Simulation summary

| Compound | Symmetry | System | Theory | Result |
|---|---|---|---|---|
| ordered Hf0.5Zr0.5B2 | Immm, no. 71 | cell parameters taken from HfTaB4 | BEEF-vdW | electronic DOS in a window of about ±0.2 eV centered on the Fermi energy 0.101 states/eV per atom |
| Sn2In2STe4 | P-3m1 | - | LDA (VWN) | electronic DOS in a window of about ±0.2 eV centered on the Fermi energy 0.200 states/eV per atom |
| Ni2CuGa3 | P-3m1, no. 164 | - | DFT-HSE06 | electronic DOS in a window of about ±0.2 eV centered on the Fermi energy 0.212 states/eV per atom; G_VRH 45.27 GPa; Young's modulus E in the Hill approximation 123.4 GPa; C11 233.8 GPa; C12 120.9 GPa; C13 97.40 GPa |
| Zr3VO | Pm-3m, no. 221 | - | SCAN+rVV10 | electronic DOS in a window of about ±0.2 eV centered on the Fermi energy 0.719 states/eV per atom |